Within r²SCAN+rVV10, strontium magnesium zinc phosphide (SrMgZnP2) (P3m1, trigonal) is found to have a bulk modulus of 65 GPa. Within r²SCAN, zinc hafnium selenide (ZnHf2Se4) (Fd-3m, cubic) is found to have a bulk modulus of 80 GPa. rubidium barium lead oxide (Rb6BaPb8O12) (R3, rhombohedral) was studied in r²SCAN, where its bulk modulus equals 20 GPa. strontium lead telluride (SrPb4Te5) (R-3m, rhombohedral) was studied in r²SCAN+rVV10, where its bulk modulus equals 43 GPa. strontium calcium nitride (SrCaN) (R3m, rhombohedral) was studied in r²SCAN, where its bulk modulus equals 31 GPa. Within r²SCAN, K3Bi3Ti4V2O18 (P2) is found to have a bulk modulus of 67 GPa. TlNbO2F2 (Pc, monoclinic) was studied in r²SCAN+rVV10, where its bulk modulus equals 59 GPa. Within r²SCAN, Sr2Pd9Sb3 (C2/c) is found to have a bulk modulus of 96 GPa. Hg2GaTe3I (P2_1, monoclinic) was studied in r²SCAN+rVV10, where its bulk modulus equals 26 GPa. Within GGA-PBEsol, yttrium gold hydride (YAuH2) (P4/nmm, tetragonal) is found to have a bulk modulus of 104 GPa. ScOBr (Pnma, orthorhombic) was studied in r²SCAN+rVV10, where its bulk modulus equals 38 GPa. calcium bismuth tantalum oxide (Ca2BiTaO6) (P2_1, monoclinic) was studied in r²SCAN, where its bulk modulus equals 128 GPa.